Simulation summary

formula & symmetry & functional & cell length a [Å] & b-axis length [Å] & lattice constant c [Å] & lattice angle β of the conventional cell [°] \\
\hline
ordered Ta0.25Nb0.75C & C2/m, No. 12 & PBEsol & 10.43 & 3.145 & 5.447 & 100.0 \\